Computed values

Crystal & Case & Method & Remark & Result \\
\hline
reaction of adsorbed Ta(CH3O)5(NH2) with adsorbed H to form adsorbed Ta(CH3O)4(NH2) and CH3OH on the N-terminated (10-11) surface of ε-TaN & - & rev-vdW-DF2 & this method puts whole depositions too far uphill; a bond is so stretched that an adsorbate may be little more than its pieces & ΔE of reaction with adsorbates at infinite separation -0.28 eV \\
the reaction H2* → 2 H* on Ir(211) precovered with 2.2 acac per nm² & 1.82 nm² cell, acac: acetylacetonate & rev-vdW-DF2 & not checked against measurements; it may split as it lands & ΔE of reaction with adsorbates at infinite separation -0.83 eV \\
glassy In2O3 & reaction In-O + CH3OH → In-OCH3 + H-O of one molecule with one In-O bond, avg. over 3 typical bond sites & r2SCAN+rVV10 & this method missed its lab check on reaction energies; a learned potential made the glass; the search is unsure in glasses with a metal; many such bonds gave no path; at some sites the attacked bond doesn't fully break; at some sites it includes a lasting rearrangement of the glass & overall reaction energy from the free gas molecule and guest-free glass to the product (negative if downhill) 3.03 eV \\
otherwise clean 1 ML Ge/Si(001)-(2×1) & reaction In(CH3)2* → InCH3* + CH3* (decomposition of an adsorbed fragment; the group's CH3 moves to a surface Ge atom that is three or more bonds from its site, and its In atom bonds to a surface Ge atom that is two bonds from its site) at the two atoms of one dimer (Ge-In(CH3)2 and Ge-CH3), surface supercell of 2.36 nm² & r2SCAN+rVV10 & not checked against measurements & reaction energy to the product, at the best site found -1.19 eV \\
otherwise clean AlAs(110) surface & reaction C2H5* + H* → C2H6(g) (recombinative desorption) at two bonded surface atoms (Al-C2H5 and As-H), surface supercell of 1.36 nm² & HSE06-D3(BJ)//r2SCAN+rVV10 & not checked against measurements & reaction energy to the separated products 0.09 eV; surface reaction energy excluding product desorption -0.30 eV; energy required to desorb the gaseous product 0.39 eV \\
reaction Ni(Me-amd)* → Ni* + Me-amd* on Si-terminated NiSi2(111) precovered with 5.2 Cl per nm² & 1.15 nm² cell, Me-amd: N,N'-dimethylacetamidinate & RPBE//rev-vdW-DF2 & this method puts whole depositions too far uphill & ΔE of reaction with adsorbates at infinite separation -0.05 eV \\
amorphous Zn2SiO4 & reaction Si-O + HCl → Si-Cl + H-O of one molecule with one Si-O bond, at one 1.63 Å bond picked for a low transition state, with the attacked Si bonded to 4 O, and the leaving O to 1 Si and 2 Zn at angles of 98° and 110° to the bond & rev-vdW-DF2 on r2SCAN+rVV10 geometries & the same calculation in r2SCAN+rVV10 missed its lab check on reaction energies; a learned potential made the glass; other bonds change too; the search is unsure in glasses with a metal; the molecule splits at another bond first & overall reaction energy from the free gas molecule and guest-free glass to the product (negative if downhill) 1.60 eV \\
the reaction cyclo[CH2CHCHCHCHCHCHCH]* + O* → cyclo[CCHCH2CHCHCHCHCH]* + OH* on Rh(100) & - & RPBE//rev-vdW-DF2 & not checked against measurements & ΔE of reaction with adsorbates at infinite separation 0.22 eV \\
decomposition of CH3CH(CH3)NC(CH2)NCH(CH2)CH2* into CH3C(CH3)NC(CH2)NCH(CH2)CH2* and H* over Ni/Si-terminated NiSi(010) (lattice constants ordered b < a < c) & - & r2SCAN+rVV10//rev-vdW-DF2 & not checked against measurements & ΔE of reaction with adsorbates at infinite separation 0.15 eV \\
N2O* → N2* + O* on Ru(0001) with 9.8 × 10¹⁴ O atoms/cm² present beforehand & A = 1.02 nm² & optB88-vdW//rev-vdW-DF2 & not checked against measurements & ΔE of reaction with adsorbates at infinite separation -2.29 eV \\
*SiI2 → *SiI + *I on the Co/Si-terminated CoSi2(110) facet & - & rev-vdW-DF2 & not checked against measurements; an adsorbate has partly split & ΔE of reaction with adsorbates at infinite separation -0.55 eV \\
reaction Al(iPr-amd)I* → Al(iPr-amd)* + I* on Al-terminated NiAl(100) & iPr-amd: N,N'-diisopropylacetamidinate & RPBE//rev-vdW-DF2 & this method puts whole depositions too far uphill & ΔE of reaction with adsorbates at infinite separation -0.12 eV \\
Cl-covered Ge(001)-2×1 & reaction SiH3(g) + Cl* → SiH3Cl(g) (abstraction by a radical) at a surface Sn atom next to Ge, 2.56 nm² cell & HSE06-D3(BJ)//r2SCAN+rVV10 with a CCSD(T) cluster correction & not checked against measurements & overall reaction energy, from separated reactants to separated products -1.29 eV; pre-desorption reaction energy, from separated reactants to adsorbed products -1.61 eV; energy required to desorb the gaseous product 0.32 eV \\
cyclo[CH2CH2CHCHCH](ad) → HCp(ad) + H(ad) step on the mixed Al/Ru termination of RuAl(110) & - & optB88-vdW//rev-vdW-DF2 & not checked against measurements & ΔE of reaction with adsorbates at infinite separation -0.44 eV \\
reaction CpZrCl3* + AlI3* → CpZrCl2* + AlClI3* on the Al-terminated ZrAl3(110) surface (D0_23 structure) & - & optB88-vdW//rev-vdW-DF2 & this method puts whole depositions too far uphill & ΔE of reaction with adsorbates at infinite separation 0.50 eV \\
reaction SiH2I2* → SiHI2* + H* on Si-terminated Mo3Si(110) precovered with 3.7 PF3 per nm² & A = 1.35 nm² & r2SCAN+rVV10//rev-vdW-DF2 & not checked against measurements; the layer rearranges into a higher form than its reference, and a lower one may exist; an adsorbed state may be short-lived & ΔE of reaction with adsorbates at infinite separation -0.32 eV \\
methyl-terminated OSG (SiCOH) with Me/Si ≈ 0.33 (Si30C10O55H30 cell) & reaction Si-O + CH3OH → Si-OCH3 + H-O of one molecule with one Si-O bond, attack at the Si of one SiO3C1 unit, 1.64 Å bond taken as typical, leaving O shared by 2 Si with a bridging angle of 132° & PBE0-D3(BJ) on r2SCAN+rVV10 geometries & the same calculation in r2SCAN+rVV10 missed its lab check on reaction energies; the glass is a bond-switching model & overall reaction energy from the free gas molecule and guest-free glass to the product (negative if downhill) 0.25 eV \\
glassy SnO2 & reaction Sn-O + HBr → Sn-Br + H-O of one molecule with one Sn-O bond, lowest value found among bonds of this type & PBE0-D3(BJ) on r2SCAN+rVV10 geometries & the same calculation in r2SCAN+rVV10 missed its lab check on reaction energies; a learned potential made the glass; the search is unsure in glasses with a metal; includes a lasting rearrangement of the glass & overall reaction energy from the free gas molecule and guest-free glass to the product (negative if downhill) -0.21 eV \\
α-AlF3(01-12) at its fivefold site & ligand transfer F* + Al(C2H5)3 → C2H5* + AlF(C2H5)2, which hands C2H5 to a top Al atom (originally bonded to 5 F), 1.92 nm² cell & RPBE//r2SCAN+rVV10 & not checked against measurements; the product has a lower form & net reaction energy including product desorption, relative to the separated reactants 1.30 eV; E_des(product) 0.66 eV \\
non-crystalline silicon oxycarbide containing 9 atom % C but no H (simulation cell Si42C10O64) & reaction Si-C + HBr → Si-Br + H-C of one molecule with one Si-C bond, one site selected for low TS energy, d(Si–C) = 1.97 Å, attacked Si with 2 O and 2 C neighbors, leaving C with 4 Si, ∠Si–C–Si = 84°, 104°, 129° from the attacked bond & rev-vdW-DF2 on r2SCAN+rVV10 geometries & the same calculation in r2SCAN+rVV10 missed its lab check on reaction energies; the glass is a bond-switching model & overall reaction energy from the free gas molecule and guest-free glass to the product (negative if downhill) 0.53 eV \\
otherwise clean AlSb(110) surface & reaction H2(g) + Cl* → H* + HCl(g) (exchange with a surface group; the molecule's H atom bonds to the surface group's Cl atom, and the rest of the molecule stays on the surface) at a surface Al atom, next to an H-covered Sb atom, in-plane cell area 1.61 nm² & ωB97M-V//r2SCAN+rVV10 & not checked against measurements & overall reaction energy, from separated reactants to separated products 1.54 eV \\
the reaction Mo(NH)I* → MoI* + NH* on Mo/N-terminated β-Mo2N(001) & - & rev-vdW-DF2 & this method puts whole depositions too far uphill; the program warned about an electronic state & ΔE of reaction with adsorbates at infinite separation 0.49 eV \\
clean a-InGaZnO4 surface & etch step (*Br)(*O)2ZnBr → the surface without it + ZnBr2(g) (ZnBr2 leaving; once the site has reacted with 2 HBr), at the Zn that starts bonded to O at 1.92, O at 2.03, Br at 2.33 and Br at 2.63 Å, whose 1.92 Å bond breaks, whose 2.03 Å bond breaks, 1.16 nm² cell & RPBE//r2SCAN+rVV10 & not checked against measurements; one patch of a glass that a learned potential made; other bonds change too & reaction energy to separated products 0.37 eV; E_des of the gaseous product 0.47 eV \\
the reaction CoH(PF3)3* → CoH(PF3)2* + PF3* on Co(0001) & - & optB88-vdW//rev-vdW-DF2 & this method puts whole depositions too far uphill & ΔE of reaction with adsorbates at infinite separation -0.04 eV \\